The point defect Bi_Zn in wurtzite ZnO in P63mc (charge +2, spin 1/2, about C3v symmetry, nucleus: Zn with 4 O at 1.93 to 2.08 Å, 2.08 Å from the atom with the most spin, mean of 3 alike) was studied in DD-PBE0 on HSE06 geometries (remark: the isotropic part lacks core polarization), where its a_iso(⁶⁷Zn) equals -3.99 MHz and its ⁶⁷Zn anisotropic hyperfine constant b (A∥ = a + 2b) equals 0.40 MHz.

The C_Al-Zn_Al complex in α-Al2O3 (charge +3, spin 3/2, about C3 symmetry, nucleus: Zn with 3 O at 1.88 Å, part of the defect, 5.19 Å from the atom with the most spin) was studied in HSE06 (remark: a state with opposed spins is lower; the ground state is unsure; the isotropic part lacks core polarization), where its a_iso(⁶⁷Zn) equals 0.04 MHz and its ⁶⁷Zn anisotropic hyperfine constant b (A∥ = a + 2b) equals 0.03 MHz.

The Mg_Ga-Zn_Ga complex in zinc blende GaP (charge -1, spin 1/2, about Cs symmetry, nucleus: Zn with 4 P at 2.34 to 2.40 Å, part of the defect, 2.36 Å from the atom with the most spin) was studied in r2SCAN on HSE06 geometries (remark: probably depends on the cell's size; the isotropic part lacks core polarization), where its a_iso(⁶⁷Zn) equals -13.0 MHz and its ⁶⁷Zn anisotropic hyperfine constant b (A∥ = a + 2b) equals 2.96 MHz.

Within r2SCAN on HSE06 geometries, N on O's site next to Zn on Sn's site in rutile SnO2 in P42/mnm (charge 0, spin 1/2, about C1 symmetry, nucleus: Zn with 5 O at 1.92 to 2.22 Å, part of the defect, 2.46 Å from the atom with the most spin) (remark: the isotropic part lacks core polarization) is found to have an a_iso(⁶⁷Zn) of -9.71 MHz and a ⁶⁷Zn anisotropic hyperfine constant b (A∥ = a + 2b) of -2.41 MHz.

Within r2SCAN on HSE06 geometries, a Tc-on-Ga substitution in monoclinic GaInO4Zn in P2/m, no. 10 (Ga and Zn ordered in rows, charge 0, spin 2, about Cs symmetry, nucleus: Zn with 4 O at 1.97 to 2.03 Å, 3.14 Å from the atom with the most spin, mean of 2 alike) (remark: the isotropic part lacks core polarization) is found to have an a_iso(⁶⁷Zn) of 3.25 MHz and a ⁶⁷Zn anisotropic hyperfine constant b (A∥ = a + 2b) of 0.15 MHz.